First-principles data

## barium palladium rhodium germanide (BaPdRhGe2) in F222, ordered, space group F222
DFT-PBEsol results
N(E) within ~0.4 eV of E_F: 0.587 states/eV per atom
relative energy E_rel (reference: I-4m2 ordering): -9.258 meV atom⁻¹

## manganese palladium arsenide (MnPd5As) in P4/mmm, -2% equibiaxial strain in (001)
DFT-r2SCAN results
remark: not the ground state
N(E) within ~0.4 eV of E_F: 0.353 states/eV per atom
highest spin magnetic moment among all atomic sites: 4.209 μB

## Mn12Si5 in R32
BEEF-vdW results
N(E) within ~0.4 eV of E_F: 0.959 states/eV per atom
near-E_F spin polarization: 4.73 %
highest spin magnetic moment among all atomic sites: 1.830 μB

## Ti7Ni6 in R-3m, +1.5% biaxial strain in the (0001) plane, other dimensions held
DFT-r2SCAN results
N(E) within ~0.4 eV of E_F: 1.201 states/eV per atom
E_strained − E_unstrained: 7.370 meV atom⁻¹
avg. in-plane stress (+ = tension): 5.434 GPa

## zirconium cobalt phosphide (ZrCo6P4) in P-6m2
WC results
N(E) within ~0.4 eV of E_F: 0.678 states/eV per atom

## Co5RuAl6 intermetallic in Cmmm, keeping the Rh5RuAl6 lattice
DFT-PBEsol results
N(E) within ~0.4 eV of E_F: 0.500 states/eV per atom
modulus of rigidity (Hill average): 90.10 GPa
isotropic Young's modulus in the Voigt–Reuss–Hill (VRH) scheme: 213.4 GPa
Voigt-Reuss-Hill Poisson ratio ν_VRH: 0.184
longitudinal sound speed in the polycrystalline material: 6.287 km s⁻¹
v_t (polycrystal): 3.911 km s⁻¹

## SrNb2O5 in Cmmm
DFT-PBEsol results
N(E) within ~0.4 eV of E_F: 0.216 states/eV per atom
modulus of rigidity (Hill average): 104.4 GPa
isotropic Young's modulus in the Voigt–Reuss–Hill (VRH) scheme: 267.3 GPa
highest phonon frequency at q = 0 for the cell used in the calculation: 662.4 1/cm
Voigt-Reuss-Hill Poisson ratio ν_VRH: 0.280
longitudinal sound speed in the polycrystalline material: 7.550 km s⁻¹

## MnFe8Ni3 intermetallic in Pmmm, at p = 7.5 GPa
OFR2 results
N(E) within ~0.4 eV of E_F: 0.893 states/eV per atom
near-E_F spin polarization: -45.36 %
highest spin magnetic moment among all atomic sites: 3.220 μB

## MnNi3Al2 intermetallic in P-3m1
DFT-r2SCAN results
N(E) within ~0.4 eV of E_F: 0.511 states/eV per atom
near-E_F spin polarization: -24.41 %
highest spin magnetic moment among all atomic sites: 3.715 μB

## Ca2Ni6Cu3Ag intermetallic in Imm2
DFT-PBEsol results
N(E) within ~0.4 eV of E_F: 0.995 states/eV per atom

## Ru6Ag6CuNi3 intermetallic in Fmm2, shear strain of +6.75% between the [001] and [100] directions
HSEsol results
N(E) within ~0.4 eV of E_F: 0.597 states/eV per atom

## Co2NiIn3 in I4/mmm, I4/mmm order with 56% unlike pairs
DFT-r2SCAN results
N(E) within ~0.4 eV of E_F: 0.440 states/eV per atom
near-E_F spin polarization: -24.61 %
highest spin magnetic moment among all atomic sites: 1.218 μB

## tin germanide (SnGe5) in P2_1/m, +1.5% equibiaxial strain in (001)
r²SCAN+SOC results
N(E) within ~0.4 eV of E_F: 0.048 states/eV per atom

## Th3P4-type La3Te4, +1% uniaxial deformation along [110]
DFT-PBEsol results
N(E) within ~0.4 eV of E_F: 0.735 states/eV per atom
E_strained − E_unstrained: 0.707 meV atom⁻¹
tension-positive uniaxial stress: 0.706 GPa

## B3Al4As6Bi in Imm2
DFT-PBEsol results
N(E) within ~0.4 eV of E_F: 0.143 states/eV per atom

## Pt3Ir2CuAl6 in Cmmm
DFT (LDA) results
N(E) within ~0.4 eV of E_F: 0.267 states/eV per atom

## Sn3S2Se2Te2 in P3m1, P3m1 site ordering, fraction of unlike pairs = 0%
r²SCAN+D3(BJ) results
N(E) within ~0.4 eV of E_F: 0.203 states/eV per atom
energy relative to the P3m1 ordering with 33% unlike pairs: -5.574 meV atom⁻¹

## niobium tungsten selenide (NbW3Se8) in Imm2
WC results
N(E) within ~0.4 eV of E_F: 0.286 states/eV per atom

## niobium silicide (NbSi) in Cmmm
WC results
N(E) within ~0.4 eV of E_F: 0.527 states/eV per atom

## chromium tungsten titanium carbide (Cr3WTi2C6) in C2/m, -3% uniaxial deformation along [010]
BEEF-vdW results
N(E) within ~0.4 eV of E_F: 0.568 states/eV per atom
near-E_F spin polarization: 34.38 %
highest spin magnetic moment among all atomic sites: 1.601 μB

## Nb2CrFe3 intermetallic in P6_3/mmc, +1.2% uniaxial deformation along [0001]
DFT-r2SCAN results
remark: doubtful
N(E) within ~0.4 eV of E_F: 0.967 states/eV per atom
near-E_F spin polarization: -0.43 %
highest spin magnetic moment among all atomic sites: 2.476 μB
E_strained − E_unstrained: 1.506 meV atom⁻¹
tension-positive uniaxial stress: 2.884 GPa

## Fe5Ge2Si in Fmmm
DFT-HSE06 results
remark: not the ground state
N(E) within ~0.4 eV of E_F: 0.235 states/eV per atom
highest spin magnetic moment among all atomic sites: 3.494 μB

## UNi2B2C in I4/mmm, +0.75% uniaxial deformation along [110]
DFT-PBEsol results
N(E) within ~0.4 eV of E_F: 1.004 states/eV per atom
highest spin magnetic moment among all atomic sites: 1.017 μB
E_strained − E_unstrained: 0.723 meV atom⁻¹
tension-positive uniaxial stress: 2.724 GPa

## SnGeSi4 in P-3m1
DFT-r2SCAN results
N(E) within ~0.4 eV of E_F: 0.095 states/eV per atom